Simulation summary

Formula; Space group; System; Functional; Remark; Result; experimental value
LiNbO3-type ZnTiO3; R3c; Si substituting for Zn, 1 in 8; PBEsol; doubtful: two programs disagree under PBEsol; calculated largest eigenvalue gap in the neighborhood of the Fermi level 2.761 eV; undoped ZnTiO3 (R-3): band gap 3.1 eV
Ge2 S1 Se7 Sn2; P3m1; neutral Ge antisite on the Se site (site 1 of 7), 36-atom supercell; r2SCAN0; doubtful: a label or description may not fit the structure that was computed; "calculated largest eigenvalue gap in the neighborhood of the Fermi level 0.886 eV; calculated HOMO-LUMO energy gap ΔE_HL 0.886 eV"; -